Computed values

NaLiZn₂F₈ [C2/m, #12] by r2SCAN meta-GGA → hole eff. mass (4° from [101]) 6.1 m_0, m_h* along b 7.7 m_0, [101̄] hole mass 16 m_0
LuCoH₃ [Cmcm, #63] by r2SCAN meta-GGA → Co–H nearest-neighbor distance 1.57 Å, Lu–H nearest-neighbor distance 2.20 Å